DFT results

compound & symmetry & system & functional & result \\
\hline
Nb2W3Mo2 & R-3m & neutral W vacancy (next to 6 Mo and 2 W), 28-atom cell & hybrid DFT (HSE06) & DOS within ~0.4 eV of E$_F$ 0.538 states/eV per atom \\
Cu$_2$CdGeSe$_2$Te$_2$ & Fmm2 & Ag atom occupying a Cu lattice site ($\mathrm{Ag_{Cu}}$), Ag doping level: 25% & OFR2 & DOS within ~0.4 eV of E$_F$ 0.143 states/eV per atom \\
CrB-type YSi & - & Pt atom occupying an Y lattice site ($\mathrm{Pt_{Y}}$), Pt doping level: 6.25% & DFT (r2SCAN) & DOS within ~0.4 eV of E$_F$ 0.491 states/eV per atom \\
PtZn7Ag & Fmm2 & - & HISS & DOS within ~0.4 eV of E$_F$ 0.203 states/eV per atom; mixing enthalpy with respect to I4/mmm PtZn$_8$ and I4/mmm PtAg$_8$ -25.94 meV atom⁻¹ \\